compound  space group  system  theory  remark  result
Ca4Mg6Zn3In  P1  -  PET-MAD-S 1.6 (machine-learned potential)  -  cell volume per atom 25.0 Å³/atom
tetragonal Ga5Zn3Sr2  P-4m2  neutral Ga monovacancy (site 4 of 4), 30-atom cell, from the pure elements  r2SCAN  -  formation enthalpy 1.18 eV
rhombohedral Cu3Pt3Ti2  R32  -  PET-OMat-S (machine-learned potential)  -  C44 57.95 GPa; ν_VRH 0.355; v_L (polycrystal) 4.318 km s⁻¹; polycrystalline transverse sound velocity 2.049 km s⁻¹; Debye temperature Θ_D from the average sound velocity 281.1 K
Co3RhCu4Al8  Imm2  -  PET-OMat-S (machine-learned potential)  -  polycrystalline transverse sound velocity 3.556 km s⁻¹; Debye temperature Θ_D from the average sound velocity 504.0 K
tetragonal Al5Ni3Pt2  P4/mmm  (101) surface plane, 11.6 Å film  HSE06  -  calculated band gap 0.00 eV
tetragonal Au2Pd9Pt  P4/mmm  neutral Au monovacancy, 24-atom cell  AM05  -  density of states within about 0.4 eV of the Fermi energy 1.559 states/eV per atom
rhombohedral CrLaAs2  R-3m  -  r2SCAN  -  net spin moment 0.74 Bohr magnetons per atom
tetragonal Ir4ZrMg3  P4/mmm  Ru at the Ir position, 1 in 16  r2SCAN  -  lattice parameter a 4.439 Å; unit-cell edge length c 6.281 Å; mean dopant-site bond length (CN = 8) 2.712 Å; relative change in volume per atom 0.016 %
triclinic VTeSe4  P-1  two-dimensional crystal, 1 layer  HSE06+D3(BJ)  -  calculated minimum direct band gap 0.421 eV
tetragonal WRh2O6  P4_2/mnm  (001) surface plane, 4.5 Å film  HSE06  doubtful: this k-mesh is coarse for a metal  ionization potential 5.67 eV
trigonal Zr3S2Se4  P3m1  -  r2SCAN+D3(BJ)  -  E_form -1.68 eV atom⁻¹
TaCo  Cmcm  (110) surface, 4.2 Å film  HSE06  -  calculated band gap 0.00 eV